Relaxed structures from a DFT study of F on Te's site next to a vacancy of Cd in CdTe (F-43m)

They can include metastable forms and reference structures, such as a clean host or a free molecule. Learned potentials proposed many of the starting structures, and made any amorphous part.

A periodic cell (Cd127FTe127, charge +1), relaxed in r2SCAN:
255
Lattice="-13.1149 13.1149 13.1149 13.1149 -13.1149 13.1149 13.1149 13.1149 -13.1149" pbc="T T T"
Te 14.754 8.216 -8.213
Te 11.475 11.473 -8.204
Te 8.204 14.754 -8.203
Cd 13.117 6.571 -6.564
Cd 9.832 9.83 -6.56
Cd 6.564 13.117 -6.557
Te 14.759 4.93 -4.926
Te 4.919 8.184 -4.914
Te 11.466 8.189 -4.915
Te 8.199 11.474 -4.918
Te 14.753 11.471 -4.917
Te 4.927 14.758 -4.913
Cd 13.123 3.285 -3.281
Cd 19.654 3.291 -3.28
Cd 3.286 6.519 -3.274
Cd 9.818 6.537 -3.278
Cd 16.391 6.569 -3.279
Cd 6.556 9.831 -3.279
Cd 13.104 9.837 -3.276
Cd 9.829 13.12 -3.273
Cd 6.551 16.407 -3.264
Te 4.903 18.069 -1.651
Te 8.195 1.642 -1.637
Te 14.758 1.639 -1.639
Te 21.277 1.655 -1.624
Te 4.921 4.879 -1.64
Te 11.48 4.918 -1.64
Te 18.027 4.933 -1.633
Te 8.193 8.19 -1.638
Te 14.754 8.206 -1.636
Te 4.919 11.478 -1.643
Te 11.468 11.477 -1.634
Te 1.641 14.762 -1.638
Te 8.198 14.765 -1.628
Cd 0.089 0.13 -0.074
Cd 3.192 3.169 -0.109
Cd 13.123 -0.003 0.007
Cd 19.654 -0.002 0.013
Cd 9.832 3.272 -0.006
Cd 16.397 3.278 -0.001
Cd 0.003 6.543 0
Cd 6.543 6.532 -0.015
Cd 13.113 6.563 -0.002
Cd 3.273 9.83 -0.014
Cd 9.825 9.835 0.003
Cd 0 13.121 0.001
Cd 6.554 13.119 0.003
Cd 13.106 13.12 0.002
Cd 3.278 16.417 -0.005
Te 4.922 1.639 1.603
Te 11.48 1.638 1.64
Te 1.655 4.879 1.601
Te 8.198 4.914 1.636
Te 14.748 4.915 1.636
Te -1.632 8.193 1.638
Te 4.91 8.186 1.623
Te 11.47 8.195 1.641
Te 1.644 11.479 1.631
Te 8.192 11.479 1.645
Te -1.637 14.768 1.641
Te 4.914 14.771 1.633
Te 1.624 18.103 1.575
Te 14.759 -1.648 1.653
Te 18.027 1.646 1.655
Cd 3.285 0.004 3.241
Cd 3.276 6.527 3.249
Cd 0.015 16.439 3.238
Cd 3.273 19.709 3.236
Cd 0.006 22.974 3.25
Cd 13.118 -3.286 3.293
Cd 9.818 0.001 3.259
Cd 16.391 -0.001 3.291
Cd 22.955 -0.003 3.263
Cd 0.003 3.279 3.265
Cd 6.544 3.264 3.255
Cd 13.113 3.277 3.285
Cd 19.671 3.288 3.289
Cd 16.387 6.545 3.267
Cd -3.273 6.557 3.279
Cd 9.823 6.558 3.28
Cd 0.014 9.832 3.271
Cd 6.533 9.837 3.263
Cd 13.093 9.87 3.252
Cd -3.269 13.122 3.293
Cd 3.277 13.126 3.272
Cd 9.833 13.113 3.293
Cd 6.558 16.4 3.281
Te 14.754 -4.936 4.938
Te 4.919 -1.635 4.906
Te 11.467 -1.637 4.911
Te 18.038 -1.643 4.923
Te 1.64 1.629 4.905
Te 8.193 1.64 4.913
Te 14.754 1.642 4.928
Te -1.632 4.916 4.916
Te 4.91 4.901 4.909
Te 11.47 4.92 4.917
Te 18.038 4.938 4.932
Te -4.91 8.201 4.923
Te 1.648 8.18 4.902
Te 8.154 8.18 4.901
Te 14.711 8.185 4.907
Te 11.453 11.447 4.931
Te -1.62 11.478 4.914
Te 4.907 11.48 4.913
Te -4.921 14.749 4.94
Te 1.635 14.782 4.893
Te 8.195 14.759 4.927
Te -1.633 18.046 4.908
Te 4.907 18.062 4.889
Te -4.921 21.296 4.92
Cd 3.277 9.826 6.548
Cd 9.781 9.813 6.535
Cd 0.016 13.129 6.55
Cd 3.279 16.41 6.538
Cd 3.283 -3.273 6.553
Cd 9.832 -3.282 6.552
Cd 16.398 -3.284 6.564
Cd 0.003 -0.004 6.553
Cd 6.556 -0.001 6.553
Cd 13.104 0.003 6.559
Cd -3.265 3.269 6.554
Cd 3.273 3.264 6.552
Cd 9.826 3.282 6.557
Cd 16.405 3.278 6.559
Cd -6.523 6.548 6.581
Cd 0.014 6.55 6.555
Cd 6.533 6.542 6.559
Cd 13.093 6.531 6.592
Cd -3.252 9.832 6.553
Cd 6.548 13.115 6.558
Cd -3.271 16.401 6.555
Cd 9.858 16.361 6.584
Cd 13.032 12.951 6.741
Cd -6.563 13.218 6.701
F 13.738 11.384 8.104
Te 4.924 -4.914 8.193
Te 11.475 -4.927 8.195
Te 8.2 -1.64 8.196
Te 14.753 -1.638 8.193
Te -1.633 1.633 8.201
Te 4.919 1.635 8.2
Te 11.468 1.644 8.199
Te -4.895 4.908 8.211
Te 1.644 4.909 8.201
Te 8.192 4.923 8.201
Te 14.759 4.913 8.202
Te -1.621 8.193 8.2
Te 4.907 8.191 8.202
Te 11.453 8.211 8.169
Te -4.881 11.476 8.196
Te 1.641 11.471 8.192
Te 8.184 11.477 8.198
Te -1.627 14.761 8.194
Te 4.906 14.765 8.189
Te -4.938 18 8.208
Te 8.197 18.024 8.19
Te -8.129 8.203 8.266
Te -8.329 14.565 8.388
Cd 13.033 10.022 9.673
Cd 9.841 -6.575 9.834
Cd 6.564 -3.28 9.839
Cd 13.118 -3.284 9.833
Cd 3.276 -0.002 9.84
Cd 9.83 0.006 9.842
Cd 16.391 0.004 9.836
Cd -0.001 3.28 9.843
Cd 6.555 3.281 9.841
Cd 13.106 3.281 9.843
Cd 3.277 6.55 9.847
Cd -3.27 6.573 9.845
Cd 9.833 6.572 9.834
Cd 16.345 6.592 9.842
Cd 6.548 9.837 9.837
Cd -3.272 13.128 9.849
Cd 3.279 13.111 9.833
Cd -6.633 16.301 9.774
Cd 0.016 9.828 9.851
Cd -6.564 9.982 9.935
Cd 9.798 13.132 9.854
Cd 13.205 -9.913 9.965
Te 14.729 8.377 11.333
Te -8.329 11.666 11.29
Te -11.289 14.563 11.288
Te 11.487 -8.215 11.475
Te 8.204 -4.926 11.476
Te 14.755 -4.932 11.466
Te 4.927 -1.635 11.479
Te 11.482 -1.636 11.47
Te 1.641 1.64 11.484
Te 8.198 1.65 11.487
Te -1.638 4.92 11.49
Te 4.914 4.912 11.493
Te 11.486 4.948 11.472
Te -4.923 8.221 11.471
Te 1.635 8.171 11.504
Te 8.195 8.206 11.48
Te -1.627 11.473 11.482
Te 4.907 11.467 11.487
Te 11.49 11.547 11.48
Cd 13.152 6.677 13.007
Cd -9.786 9.967 13
Cd -6.632 13.055 13.023
Cd 9.832 -9.834 13.117
Cd 6.556 -6.549 13.125
Cd 3.291 -3.279 13.114
Cd 9.85 -3.283 13.106
Cd 6.551 0.014 13.128
Cd -3.268 3.278 13.136
Cd 3.278 3.273 13.138
Cd 9.847 3.3 13.114
Cd -6.563 6.582 13.112
Cd 6.559 6.56 13.121
Cd -3.271 9.834 13.122
Cd 3.279 9.817 13.132
Cd 9.858 9.863 13.083
Cd 0.015 6.517 13.16
Te 11.485 -11.476 14.739
Te 1.644 -1.635 14.749
Te 8.22 -1.626 14.744
Te 11.485 8.215 14.729
Te -8.225 8.255 14.692
Te -11.477 11.5 14.712
Te -4.938 11.487 14.722
Te 8.197 11.468 14.746
Te 8.195 -8.192 14.76
Te 4.923 -4.905 14.775
Te -1.629 1.636 14.784
Te 4.903 1.627 14.791
Te -4.924 4.93 14.751
Te 1.624 4.853 14.824
Te 8.191 4.915 14.766
Te -1.633 8.186 14.768
Te 4.908 8.167 14.783
Cd 6.591 -3.256 16.385
Cd 3.231 0.004 16.429
Cd 6.553 3.276 16.417
Cd -3.269 6.539 16.404
Cd 3.273 6.514 16.43
Cd 9.845 6.568 16.376
Cd -6.567 9.84 16.368
Cd 6.557 9.828 16.394
Cd 0.037 3.17 16.513
Te 4.986 -1.571 18.04
Te -4.921 8.198 18.018
Te -1.63 4.892 18.051
Te 4.891 4.855 18.091
Te 1.614 1.497 18.213
Cd 3.644 -3.61 19.341
Cd 0.007 6.527 19.697
Cd 6.549 6.531 19.676
Cd -6.558 6.557 19.665
Cd 3.332 3.162 19.801
Te 1.641 4.873 21.337
Te -1.626 1.642 21.383

A periodic cell (Cd127FTe127, charge +1), relaxed in HSE06:
255
Lattice="-13.1276 13.1276 13.1276 13.1276 -13.1276 13.1276 13.1276 13.1276 -13.1276" pbc="T T T"
Cd 9.847 13.12 -9.849
Te 8.207 8.208 -8.205
Te 11.503 11.478 -8.222
Te 8.224 14.774 -8.224
Cd 6.565 6.578 -6.555
Cd 9.855 9.848 -6.567
Cd 6.577 13.137 -6.577
Cd 13.13 13.118 -6.564
Cd 6.558 19.679 -6.555
Cd 13.109 6.55 -6.549
Te 14.768 4.926 -4.914
Te 11.46 8.185 -4.915
Te 4.954 8.281 -4.949
Te 8.232 11.513 -4.935
Te 14.764 11.475 -4.922
Te 4.933 14.765 -4.93
Te 8.216 18.036 -4.933
Te 4.95 21.291 -4.849
Cd 13.128 3.291 -3.273
Cd 19.693 3.287 -3.279
Cd 9.8 6.531 -3.288
Cd 16.413 6.57 -3.28
Cd 3.294 6.724 -3.27
Cd 13.119 9.828 -3.287
Cd 6.588 9.896 -3.28
Cd 9.868 13.14 -3.282
Cd 6.586 16.388 -3.283
Cd 3.305 19.613 -3.259
Cd 6.407 3.333 -3.177
Te 8.24 8.256 -1.65
Te 11.464 4.917 -1.646
Te 18.057 4.928 -1.637
Te 4.963 5.157 -1.6
Te 14.762 8.2 -1.636
Te 1.615 8.281 -1.61
Te 4.927 11.51 -1.637
Te 11.515 11.504 -1.642
Te 1.634 14.765 -1.631
Te 8.231 14.766 -1.629
Te 4.948 18 -1.616
Te 1.716 21.291 -1.614
Cd 3.386 3.332 -0.158
Cd 9.8 3.269 -0.03
Cd 16.411 3.28 -0.009
Cd 0.008 6.579 0.001
Cd 13.115 6.552 -0.006
Cd 16.409 9.84 -0.004
Cd 3.283 9.896 0.024
Cd 9.88 9.875 0.001
Cd -0.014 13.137 0.013
Cd 6.568 13.143 0.004
Cd 3.281 16.388 0.022
Cd 0.009 19.68 -0.006
Cd 6.576 19.674 0.011
Cd 6.642 6.692 0.079
Cd -0.289 25.83 0.295
Te 1.672 4.868 1.549
Te 4.914 1.645 1.559
Te 11.46 1.638 1.609
Te 18.069 1.643 1.621
Te 8.207 4.932 1.644
Te 14.762 4.913 1.634
Te -1.642 8.208 1.644
Te 11.489 8.204 1.645
Te 18.034 8.189 1.646
Te 8.204 11.487 1.641
Te -1.628 21.335 1.626
Te 4.931 21.311 1.645
Te 4.913 8.257 1.677
Te 1.628 11.513 1.668
Te -1.661 14.774 1.66
Te 4.935 14.766 1.667
Te 1.631 18.036 1.651
Te 8.216 18.035 1.652
Cd 13.117 -3.232 3.243
Cd 6.533 3.269 3.236
Cd 3.276 6.531 3.236
Cd 9.818 0.004 3.254
Cd 16.417 0.012 3.263
Cd 3.3 0.059 3.262
Cd 0.057 3.287 3.267
Cd 13.117 3.254 3.252
Cd 19.705 3.283 3.263
Cd 16.402 6.539 3.288
Cd 9.852 6.555 3.289
Cd -0.003 9.848 3.291
Cd 13.16 9.826 3.258
Cd 6.565 9.875 3.317
Cd -3.285 13.119 3.283
Cd 3.281 13.141 3.304
Cd 9.827 13.134 3.263
Cd -0.015 16.411 3.305
Cd 6.578 16.408 3.304
Cd 3.285 19.676 3.278
Cd 0.03 22.933 3.303
Te 8.201 -4.913 4.922
Te 14.781 -4.85 4.878
Te 4.908 -1.635 4.895
Te 11.468 -1.622 4.904
Te 18.082 -1.621 4.885
Te 1.646 1.641 4.928
Te 8.173 1.638 4.896
Te 14.767 1.637 4.907
Te -1.623 4.915 4.887
Te 4.918 4.917 4.901
Te 11.468 4.877 4.904
Te 18.059 4.911 4.918
Te -4.938 8.208 4.936
Te 1.649 8.185 4.896
Te 8.209 8.205 4.925
Te 14.739 8.171 4.929
Te 11.469 11.448 4.905
Te -1.658 11.478 4.939
Te 1.634 14.777 4.941
Te -1.677 18.042 4.94
Te 4.93 18.048 4.934
Te 1.648 21.3 4.944
Te 4.922 11.505 4.952
Te 8.235 14.777 4.951
Cd -6.27 12.704 6.277
Cd 13.029 -6.39 6.466
Cd 16.42 -3.226 6.542
Cd 6.538 0.004 6.545
Cd 13.113 0.009 6.549
Cd -3.258 3.283 6.549
Cd 0.015 6.55 6.545
Cd 13.104 6.495 6.54
Cd 6.561 -6.548 6.564
Cd 3.286 -3.273 6.555
Cd 9.806 -3.232 6.553
Cd 3.29 3.291 6.564
Cd 9.815 3.254 6.553
Cd 16.41 3.267 6.555
Cd 6.558 6.552 6.551
Cd -3.261 9.806 6.594
Cd 3.277 9.828 6.556
Cd 9.821 9.826 6.596
Cd 0 13.118 6.566
Cd 6.568 13.148 6.576
Cd -3.297 16.414 6.62
Cd 3.282 16.416 6.575
Cd 16.257 9.672 6.78
F 14.706 10.422 8.143
Te 8.204 -8.179 8.227
Te 14.718 -7.907 8.154
Te 4.921 -4.914 8.207
Te 11.441 -4.849 8.217
Te 8.175 -1.614 8.21
Te 14.762 -1.618 8.198
Te -1.623 1.649 8.198
Te 4.914 1.641 8.206
Te 11.47 1.637 8.203
Te 1.65 4.926 8.204
Te 8.197 4.913 8.198
Te 14.766 4.898 8.202
Te -1.619 8.173 8.212
Te 4.928 8.2 8.199
Te 11.492 8.17 8.175
Te 1.642 11.475 8.2
Te 8.213 11.497 8.216
Te -1.636 14.768 8.21
Te 4.923 14.773 8.218
Te -5.014 17.995 8.236
Te -4.906 11.41 8.294
Cd 13.343 9.671 9.693
Cd 13.34 -9.715 9.78
Cd 6.573 -3.291 9.85
Cd 3.282 -0.011 9.844
Cd 16.407 0.013 9.844
Cd 0.012 3.288 9.846
Cd 6.555 3.28 9.847
Cd 13.119 3.267 9.846
Cd -3.285 6.548 9.848
Cd 9.851 6.538 9.839
Cd 3.284 6.57 9.85
Cd 6.56 9.84 9.845
Cd -0.009 9.854 9.849
Cd 3.28 13.117 9.845
Cd 9.864 13.13 9.838
Cd 9.887 -6.569 9.858
Cd 13.105 -3.226 9.857
Cd 9.827 0.012 9.853
Cd -3.301 13.186 9.864
Cd -6.662 9.869 10.016
Te 11.618 11.405 11.299
Te -8.366 11.616 11.324
Te 11.567 -8.243 11.459
Te 8.222 -4.93 11.494
Te 4.925 -1.649 11.491
Te 11.448 -1.621 11.518
Te 1.654 1.645 11.488
Te 8.185 1.643 11.505
Te -1.629 4.92 11.493
Te 4.926 4.928 11.494
Te 11.482 4.911 11.496
Te -4.919 8.184 11.495
Te 1.643 8.213 11.485
Te 8.21 8.189 11.47
Te -1.668 11.493 11.472
Te 4.928 11.478 11.488
Te -5.004 14.773 11.478
Te 1.642 14.768 11.478
Te 8.222 14.755 11.473
Cd 9.91 9.825 13.032
Cd -9.674 9.87 13.029
Cd -6.655 12.999 13.036
Cd 9.86 -9.841 13.076
Cd 6.576 -6.564 13.131
Cd 0.012 0.02 13.132
Cd 6.561 -0.016 13.14
Cd -3.26 3.281 13.141
Cd 3.285 3.286 13.129
Cd 9.827 3.283 13.141
Cd 0 6.579 13.126
Cd 6.567 6.563 13.14
Cd -3.297 9.845 13.129
Cd 3.286 9.837 13.137
Cd -0.018 13.132 13.102
Cd 6.576 13.112 13.125
Cd 9.814 -3.271 13.165
Te 11.512 -11.49 14.738
Te 8.236 -8.214 14.749
Te -4.947 11.489 14.744
Te 1.646 11.513 14.739
Te 8.271 11.467 14.709
Te 8.145 -1.66 14.835
Te 1.652 -1.631 14.777
Te -1.613 1.649 14.799
Te 4.909 1.627 14.786
Te 1.663 4.948 14.768
Te 8.185 4.914 14.799
Te -1.641 8.215 14.765
Te 4.93 8.198 14.786
Te -11.398 11.41 14.786
Cd 9.842 -6.553 16.409
Cd 3.274 0.001 16.428
Cd 0.027 3.33 16.407
Cd 6.513 3.286 16.424
Cd -3.294 6.58 16.397
Cd 9.845 6.575 16.405
Cd -6.563 9.845 16.394
Cd 6.601 9.856 16.378
Cd 6.469 -3.303 16.473
Cd 3.295 6.559 16.451
Te -1.647 4.945 18.045
Te 8.174 1.638 18.077
Te 1.711 1.725 18.091
Te 4.896 4.884 18.13
Te 4.735 -1.723 18.182
Cd -0.34 0.359 19.351
Cd -3.285 3.331 19.719
Cd 3.216 3.413 19.903
Te -1.601 1.725 21.402
Te 4.252 1.724 21.976
Te 2.287 1.723 23.94

A periodic cell (Cd127FTe127, charge -1), relaxed in HSE06:
255
Lattice="-13.1276 13.1276 13.1276 13.1276 -13.1276 13.1276 13.1276 13.1276 -13.1276" pbc="T T T"
Cd 13.118 9.845 -9.844
Te 8.2 8.203 -8.203
Te 14.77 8.212 -8.207
Te 11.48 11.492 -8.208
Cd 13.13 6.572 -6.559
Cd 9.84 9.847 -6.563
Cd 6.571 13.129 -6.569
Te 8.203 4.917 -4.919
Te 14.769 4.931 -4.92
Te 4.92 8.199 -4.919
Te 11.483 8.208 -4.92
Te 8.203 11.488 -4.92
Te 14.766 11.484 -4.921
Te 4.928 14.772 -4.925
Te 11.485 14.767 -4.923
Cd 13.13 3.293 -3.272
Cd 19.691 3.298 -3.279
Cd 9.841 6.562 -3.277
Cd 16.406 6.579 -3.274
Cd 6.562 9.839 -3.279
Cd 13.119 9.852 -3.268
Cd 3.288 13.123 -3.286
Cd 9.849 13.124 -3.27
Cd 6.575 16.408 -3.279
Te 4.91 4.902 -1.66
Te 14.776 1.665 -1.621
Te 11.495 4.938 -1.627
Te 18.043 4.936 -1.631
Te 8.204 8.202 -1.633
Te 14.77 8.218 -1.631
Te 4.929 11.491 -1.637
Te 11.485 11.489 -1.627
Te 8.209 14.772 -1.634
Te 4.927 18.054 -1.639
Te 1.669 21.318 -1.627
Cd 3.242 3.179 -0.123
Cd 13.132 0.012 0.005
Cd 19.681 0.015 -0.013
Cd 9.842 3.287 -0.006
Cd 16.398 3.328 0.037
Cd 6.549 6.545 -0.015
Cd 13.129 6.59 0.028
Cd 3.279 9.837 -0.015
Cd 9.844 9.846 0.025
Cd 6.583 13.12 0.017
Cd 13.121 13.128 0.048
Cd 3.291 16.401 -0.001
Cd 0.001 19.671 0.02
Te 1.635 -1.637 1.645
Te 8.209 -1.638 1.636
Te 14.765 -1.64 1.646
Te 4.91 1.636 1.612
Te 11.491 1.657 1.646
Te 18.043 1.654 1.646
Te 1.656 4.864 1.576
Te 8.206 4.927 1.639
Te 4.916 8.194 1.627
Te 1.642 11.483 1.632
Te 4.929 14.77 1.643
Te 1.649 18.044 1.647
Te 21.308 -1.626 1.653
Te 14.784 4.987 1.699
Te 11.507 8.234 1.673
Te 8.221 11.497 1.664
Te 11.486 14.762 1.68
Cd 3.27 6.526 3.236
Cd 13.134 -3.293 3.294
Cd 19.678 -3.286 3.29
Cd 3.29 0.005 3.28
Cd 9.85 0.004 3.28
Cd 16.406 0.005 3.283
Cd 22.983 0.015 3.264
Cd 0 3.276 3.252
Cd 6.552 3.28 3.259
Cd 13.127 3.312 3.287
Cd 19.68 3.304 3.283
Cd 9.845 6.589 3.275
Cd 0.002 9.835 3.271
Cd 6.564 9.843 3.265
Cd 3.286 13.124 3.277
Cd -0.002 16.405 3.286
Cd 6.591 16.388 3.303
Cd 3.291 19.692 3.29
Cd 16.37 6.686 3.384
Cd 13.018 9.972 3.382
Cd 9.934 13.041 3.379
Te 4.929 -1.64 4.919
Te 11.485 -1.641 4.924
Te 18.043 -1.638 4.929
Te 1.636 1.641 4.914
Te 14.764 1.649 4.923
Te 21.332 1.65 4.912
Te 8.204 1.651 4.913
Te -1.636 4.917 4.906
Te 4.916 4.918 4.91
Te 11.502 4.963 4.935
Te 18.037 4.952 4.927
Te 1.648 8.184 4.898
Te 8.2 8.214 4.923
Te -1.632 11.484 4.915
Te 4.922 11.485 4.916
Te -4.897 14.787 4.904
Te 1.644 14.769 4.922
Te 8.229 14.764 4.926
Te 4.929 18.048 4.921
Te -1.635 18.063 4.917
Te 14.788 8.382 5.048
Te 11.635 11.659 5.098
Cd 9.86 9.998 6.416
Cd 9.855 3.299 6.549
Cd 6.553 6.577 6.549
Cd 3.279 9.843 6.545
Cd -6.543 13.149 6.542
Cd 3.288 -3.279 6.568
Cd 9.849 -3.294 6.567
Cd 16.403 -3.295 6.564
Cd 0.001 0 6.565
Cd 6.571 0.004 6.562
Cd 13.128 -0.001 6.564
Cd -3.278 3.283 6.559
Cd 3.279 3.28 6.559
Cd 16.417 3.284 6.558
Cd -6.563 6.577 6.566
Cd 0.005 6.558 6.552
Cd 13.178 6.612 6.559
Cd -3.277 9.849 6.563
Cd 0.003 13.126 6.564
Cd 6.579 13.141 6.55
Cd 9.934 16.312 6.65
Cd -3.274 16.42 6.563
Cd 3.286 16.415 6.567
Te 11.635 14.592 8.032
Te 11.411 8.208 8.136
Te 4.93 -4.927 8.2
Te 11.485 -4.938 8.202
Te 8.203 -1.644 8.203
Te 14.766 -1.643 8.206
Te 4.915 1.634 8.201
Te 11.48 1.644 8.199
Te -4.919 4.928 8.201
Te 1.637 4.917 8.203
Te 8.181 4.911 8.19
Te 14.763 4.919 8.201
Te -8.187 8.218 8.231
Te -1.632 8.202 8.198
Te 4.912 8.205 8.201
Te -4.917 11.491 8.2
Te 1.645 11.486 8.205
Te 8.195 11.493 8.198
Te -1.632 14.776 8.207
Te 4.922 14.775 8.205
Te 8.221 18.026 8.194
Cd 9.86 13.275 9.693
Cd 9.844 -6.589 9.845
Cd 16.384 -6.598 9.813
Cd 13.119 -3.296 9.839
Cd 9.841 -0.001 9.845
Cd 6.55 3.274 9.849
Cd 13.118 3.28 9.846
Cd -3.257 6.548 9.847
Cd 16.426 6.541 9.815
Cd 3.276 6.564 9.844
Cd 9.81 6.556 9.82
Cd 0.006 9.842 9.849
Cd 6.56 9.864 9.827
Cd -3.277 13.128 9.842
Cd 3.279 13.146 9.848
Cd -6.593 16.383 9.818
Cd 6.562 -3.286 9.853
Cd 3.276 -0.001 9.859
Cd 0.007 3.27 9.857
Cd -6.516 9.826 9.866
Cd 12.743 9.515 10.176
Te 11.507 -8.238 11.457
Te 8.204 -4.932 11.489
Te 14.77 -4.934 11.473
Te 4.921 -1.645 11.492
Te 11.483 -1.644 11.483
Te 1.638 1.633 11.501
Te 8.2 1.639 11.488
Te 14.77 1.643 11.479
Te -1.635 4.909 11.497
Te 4.917 4.924 11.486
Te 11.479 4.938 11.475
Te -4.886 8.189 11.502
Te 1.634 8.195 11.496
Te 8.196 8.212 11.479
Te -8.187 11.461 11.473
Te -1.632 11.492 11.489
Te 4.912 11.49 11.486
Te 11.412 11.554 11.483
Te -4.925 14.771 11.476
Te 8.2 14.768 11.477
Cd 9.845 -9.84 13.102
Cd 13.129 -6.592 13.101
Cd 6.55 -6.549 13.146
Cd 9.841 -3.288 13.129
Cd 6.553 0 13.14
Cd 13.13 -0.005 13.119
Cd 3.276 3.287 13.143
Cd 9.841 3.288 13.121
Cd -6.545 6.557 13.134
Cd 6.558 6.568 13.123
Cd -3.257 9.844 13.143
Cd 3.276 9.847 13.127
Cd -9.829 9.876 13.15
Cd 9.81 9.871 13.135
Cd -13.077 13.132 13.079
Cd -6.563 13.125 13.114
Cd 3.257 -3.25 13.161
Cd -3.259 3.257 13.161
Cd 0.007 6.54 13.151
Te 11.502 -11.499 14.728
Te 8.206 -8.204 14.764
Te 4.91 -4.904 14.789
Te 11.496 -4.938 14.753
Te 1.635 -1.631 14.808
Te 8.203 -1.645 14.774
Te 4.917 1.641 14.772
Te 11.492 1.646 14.755
Te -4.919 4.917 14.774
Te 1.626 4.895 14.796
Te 8.205 4.929 14.762
Te -8.201 8.203 14.765
Te -1.635 8.194 14.782
Te 4.917 8.205 14.767
Te 11.479 8.216 14.753
Cd 9.842 -6.558 16.405
Cd 6.535 -3.254 16.435
Cd 9.853 0 16.399
Cd 6.55 3.288 16.403
Cd -3.259 6.529 16.434
Cd 3.276 6.548 16.404
Cd 9.842 6.57 16.403
Cd -6.552 9.842 16.41
Cd 3.169 0.142 16.469
Cd 0.085 3.178 16.512
Te 8.203 -4.912 18.047
Te 4.91 -1.565 18.031
Te 4.917 4.918 18.05
Te -4.918 8.197 18.047
Te -1.641 4.884 18.056
Te 1.638 8.19 18.058
Te 1.479 1.476 18.215
Cd 3.169 3.222 19.549
Cd -6.545 6.546 19.699
Cd -0.007 6.515 19.691
Cd 6.553 6.551 19.691
Cd 3.368 -3.1 19.826
Te 4.91 1.66 21.256
Te 1.635 4.883 21.321
F 2.703 -1.729 21.42
Cd 3.367 -0.136 22.79
Cd -0.109 3.181 22.847
Te 1.66 1.515 24.436
